- wurtzite zinc(II) oxide, Au_Zn, charge +2, spin 1/2, about Cs symmetry, nucleus: Zn with 4 O at 1.93 to 2.05 Å, 2.03 Å from the atom with the most spin: DD-PBE0 on HSE06 geometries quadrupole coupling constant of ⁶⁷Zn 26.9 MHz, Voronoi spin population of the atom -0.001 electrons
- IGZO (P2/m), Hf_In–Va_In pair, Ga and Zn ordered in rows, charge -1, spin 1/2, on the In site with 6 O at a mean 2.19 Å and the In site with 6 O at a mean 2.19 Å, about C1 symmetry, nucleus: Zn with 5 O at 1.97 to 2.20 Å, 2.02 Å from the atom with the most spin: DD-PBE0 on HSE06 geometries quadrupole coupling constant of ⁶⁷Zn -7.82 MHz, Voronoi spin population of the atom 0.007 electrons